formula	space group	functional	result
Co3Pt3Ni2	Fmmm	PBEsol	electronic density of states near the Fermi level (within about 0.4 eV) 1.227 states/eV per atom; spin polarisation near the Fermi level -57.24 %; polycrystalline shear modulus in the Voigt-Reuss-Hill approximation 118.3 GPa; VRH-averaged elastic modulus E 306.0 GPa; highest phonon frequency at q = 0 for the cell used in the calculation 269.8 1/cm; maximum site-projected spin moment 1.938 Bohr magnetons
RbSnAs	R3m	PBEsol	electron effective mass m* 0.07 m0